| Formula | Space group | Method | Median optical excitation energy [eV] |
|---|---|---|---|
| CdCN2 | R-3m | r2SCAN+D3(BJ) | 7.500 |
| CsCN (cesium cyanide) | R3m | DFT (r2SCAN) | 11.38 |
| CrO2 | R3m | rev-vdW-DF2 | 2.606 |
| Ba2CPNI2 | Cm | DD-RSH-CAM | 8.097 |